DFT results

r²SCAN+rVV10 predicts that the reaction O-Zr(C5H5)(NMe2)2* + H2 → O-ZrH(C5H5)(NMe2)* + HNMe2 (co-reactant's ligand exchange; following O-H* + ZrCp(NMe2)3 → O-Zr(C5H5)(NMe2)2* + HNMe2; the grafted Zr is bonded to one O of the surface) on SiO2(101) (α-cristobalite, 4.9 single silanols/nm²) (1.63 nm² supercell) has a calculated band gap of the thin slab before the reaction step (surface states included) of 4.05 eV and a calculated HOMO–LUMO gap of the thin slab at the TS (including surface states) of 3.44 eV.